First-principles data

According to DD-RSH-CAM with spin-orbit coupling, trigonal cesium beryllium iodide CsBe2I5 (P31m) has a calculated smallest vertical gap relative to the band gap Eg, both from DD-RSH-CAM of 0.06 eV.

According to HSE06 hybrid DFT, orthorhombic calcium tantalum niobium oxide CaTaNbO6 (Pna21) has a calculated minimum direct band gap of 4.86 eV and a bandgap calculated with spin–orbit coupling (SOC) of 4.83 eV.

At the HSE06 hybrid DFT level, ThRu4As10P2 (C2/m) (temperature: 300) (remark: k-mesh untested) shows a largest principal value of the lattice thermal conductivity tensor at 300 K (HSE06, phonon BTE) of 5.48 W/(m·K), a HSE06-BTE average κ_lat at 300 K with no isotope scattering of 5.38 W/(m·K), an a-axis lattice thermal conductivity at 300 K (BTE, HSE06) of 5.11 W/(m·K), a lattice thermal conductivity along the b axis at 300 K from the Boltzmann transport equation with HSE06 of 5.25 W/(m·K) and a lattice thermal cond. κ_latt ∥ c (T = 300 K, HSE06, Boltzmann eq.) of 5.46 W/(m·K).

At the r2SCAN meta-GGA level, monoclinic titanium carbide Ti6C5 (C2/m) shows a r2SCAN plasma frequency of 3.46 eV, a r2SCAN resistivity of a square wire of width 8 nm at 300 K of 28.6 μΩ-cm, a phonon-limited resistivity at 77 K from the Ziman formula (r2SCAN) of 0.55 μΩ-cm, an electron transport lifetime τtr at 300 K (Drude model, r2SCAN) of 25.2 fs, a temperature coefficient of the phonon-limited resistivity at 300 K in r2SCAN of 0.543 % per K and a ratio of the largest to the smallest principal resistivity calculated with r2SCAN of 1.35.

At the DD-r²SCANH with spin-orbit coupling level, trigonal CsSbP2S6 (P3) shows a calculated band gap Eg of 2.88 eV.

At the r²SCAN+rVV10 level, monoclinic LiGe2Br5(1 1 -2) (Cm) shows a specific surface energy of 0.20 J m-2.

According to r2SCAN meta-GGA, trigonal titanium molybdenum chromium carbide Ti2Mo3CrC6 (P3m1) has a magnetic moment per atom of 0.00 μ_B/atom.

At the r²SCAN+D4 level, trigonal GeNbTe3 (P3m1) shows a K0 of 32 GPa.

At the r2SCAN meta-GGA level, hexagonal Rb-K-Ag-Au compound Rb2KAg9Au6 (P6/mmm) shows a K0 of 66 GPa.

At the Boltzmann equation in r²SCAN level, orthorhombic CsDySb2Te5 (Pnma) (temperature: 300) shows an average κL at 300 K (BTE, r2SCAN) of 0.42 W/(m·K), a smallest principal value of the lattice thermal conductivity tensor at 300 K from the Boltzmann transport equation with r²SCAN of 0.24 W/(m·K), a highest-to-lowest directional ratio of lattice thermal conductivity κl at 300 K obtained by solving the BTE with r2SCAN force constants of 3.11, a mean fractional phonon linewidth at T = 300 K from r²SCAN Boltzmann transport calculations of 7.60 % and a r2SCAN BTE coherent share of κ_lat at 300 K of 47.00 %.

At the AMSET without the carriers' screening of phonons (r²SCAN's bands fitted to HSE06's, with spin-orbit coupling) level, tetragonal tin selenide SnSe2 (I-42d) (temperature: 900, bands: hse06, carriers: holes, doping: 19) shows a μh (AMSET, 900 K) of 1 cm²/Vs, an AMSET-calculated p-type mobility at 900 K along the axis with the second-highest mobility of 1 cm²/Vs, a ratio of POP to total scattering rate for holes in the pristine crystal at T = 900 K of 90 %, a Fröhlich scattering rate for holes in the pristine material at 900 K of 586.7 per ps, an AMSET carrier mobility at a p-type doping level of 10¹⁹ cm⁻³ and T = 900 K of 1 cm²/Vs and a p-type conductivity at p = 10¹⁹ cm⁻³ and 900 K (AMSET) of 2 S/cm.

At the HSE06 hybrid DFT level, rhombohedral ZnGa4P4S (R3m) shows a calculated minimum direct band gap of 2.40 eV.

According to r²SCAN0, MgPa2O6 (C2/c) has an E_form of -3.78 eV atom⁻¹.

According to r2SCAN meta-GGA, cubic Ni-Hg compound NiHg (Pm-3m) has a magnetic moment per atom of 0.00 μ_B/atom.

According to the Boltzmann equation for a metal (r²SCAN, scaled by Ziman's formula, with PBEsol's spin-orbit correction), hexagonal ordered Hf0.5Zr0.5N (P63/mmc) (spin-orbit: if heavy) has a Ziman resistivity ρe-ph at T = 77 K (r²SCAN plus SOC correction, if any) of 3.23 μΩ-cm.

At the r²SCAN+U level, cubic Ag2O (Pn-3m) shows a crystal density of 7.15 g/cm³. In experiments on it, the density is 7.2 g/cm³ (cubic, 298 K).